rhombohedral barium copper fluoride BaCuF6 in No. 166 by HSE → computed bandgap 1.1 eV
trigonal rubidium silver zinc fluoride Rb3AgZn2F9 in No. 164 by HSE → computed bandgap 1.2 eV
C8H10FeO4 in P-1 by HSE → computed bandgap 3.0 eV
orthorhombic CrNi5Pt2 intermetallic in No. 55 by r²SCAN → computed bandgap 0.0 eV
Am6HfO12 in R-3 by HSE → computed bandgap 0.2 eV
monoclinic Co3O8Te in No. 12 by HSE → computed bandgap 2.1 eV
monoclinic sodium titanium oxide Na2Ti6O13 in No. 12, structure relaxed at the r²SCAN level by G0W0@PBE → computed bandgap 4.7 eV [experiment: band gap 3.5 eV (powder)]
cubic strontium tin nitride Sr6Sn2N in No. 225 by r²SCAN → computed bandgap 0.4 eV
tetragonal AsFSrZn in No. 129 by GW (G0W0@r²SCAN) → computed bandgap 1.9 eV
rhombohedral sodium cerium titanium sulfide Na3Ce3TiS8 in No. 166 by HSE → computed bandgap 2.1 eV
SrCr3(BO3)4 in R32 by HSE → computed bandgap 0.3 eV
monoclinic magnesium hafnium titanium nitride Mg3HfTi2N6 in No. 12 by GW (G0W0@r²SCAN) → computed bandgap 1.5 eV